DFT results

* atomic C adsorbed on Al-terminated γ-TiAl(110) precovered with 13.9 N per nm², 1.37 nm² cell: rev-vdW-DF2 (remark: the surface itself rearranges; the layer rearranges into a higher form than its reference, and a lower one may exist; the layer has a lower arrangement that the search missed; may include a further rebuilding of the surface) closest C(ads)–Ti(surf) contact 2.06 Å, closest C(ads)–Al(surf) contact 2.11 Å